DFT results

| Crystal | Space group | System | Theory | Remark | Result |
|---|---|---|---|---|---|
| Na3SrCa2AsSb2 | Amm2 | - | DFT-r2SCAN | - | hole effective mass mh* harmonically averaged over directions 0.319 mₑ; maximum phonon frequency at Γ (simulation cell) 221.8 1/cm; Na3Sr3AsSb2–Na3Ca3AsSb2 mixing energy (P-62m endmembers as reference) 1.860 meV/atom |
| AgCuCdSnTe4 | I-4 | on the lattice of AgCuZnSnTe4 | DFT-PBEsol | without LO-TO splitting | ω_max(Γ) 197 1/cm |
| Cs2LiRhCl6 | P-3m1 | - | PET-OMAD-S (machine-learned potential) | without LO-TO splitting | ω_max(Γ) 344 1/cm |
| ordered ZnSe0.25Te0.75 | Amm2 | - | Stillinger-Weber (force field) | without LO-TO splitting | ω_max(Γ) 304 1/cm |
| ScGaCO | R-3m | - | SevenNet-0 (machine-learned potential) | - | formation energy per atom -1.40 eV/atom |
| ScTi | P-6m2 | 3 + 3 superlattice | DFT-PBEsol | - | net spin moment 0.13 μB/atom |
| CrSnO4 | P213 | - | DFT-r2SCAN | - | hole effective mass mh* harmonically averaged over directions 2.602 mₑ |
| CdSn4Te5 | I4 | - | optB88-vdW | - | N(E) within ~0.2 eV of EF 0.101 states/eV per atom |